compound; system; theory; remark; result
amorphous mixed oxide of indium, gallium and zinc in the atomic proportions 3:1:1; O atom (bonded to 2 In and 2 Zn at 1.88 to 2.26 Å), undefected host, quenched structure no. 3; HSE06 on r2SCAN geometries; "such values missed their lab check; a learned potential made the glass"; C_Q (e²qQ/h) of ¹⁷O 2.38 MHz
amorphous indium-gallium oxide (3:1 In:Ga); "O atom (neighbours In at 2.03 Å (which has 6 O), In at 2.06 Å (4 O), In at 2.39 Å (6 O), In at 2.42 Å (6 O); 2.51 Å from the defect) at an O vacancy holding two H (charge 0; as two H on metals; the missing O was bonded to 3 In; nearest metals In at 1.9 Å, In at 2.1 Å, In at 2.1 Å, In at 3.7 Å and In at 3.7 Å)"; r2SCAN; "such values missed their lab check; a learned potential made the glass"; "C_Q (e²qQ/h) of ¹⁷O 2.84 MHz; EFG asymmetry parameter η 0.84"
underdense amorphous InGaZnO4 of density 4.75 g/cm³; "O atom (bonded to 2 In and 2 Zn; 3.54 Å from the defect) at interstitial H (charge -1; as H on metal; nearest metals Ga at 1.6 Å, In at 2.9 Å, Zn at 2.9 Å, In at 3.1 Å and Zn at 3.1 Å)"; HSE06 on r2SCAN geometries; "such values missed their lab check; a learned potential made the glass; the structure isn't a minimum in HSE06; usually not the lowest form at this charge; includes a lasting rearrangement of the glass"; C_Q (e²qQ/h) of ¹⁷O 2.80 MHz
amorphous mixed oxide of indium, gallium and zinc in the atomic proportions 3:1:2; O atom (bonded to 1 In, 1 Ga and 2 Zn at 1.90 to 2.32 Å), undefected host, quenched structure no. 3; LAK on r2SCAN geometries; "such values missed their lab check; a learned potential made the glass"; C_Q (e²qQ/h) of ¹⁷O -2.18 MHz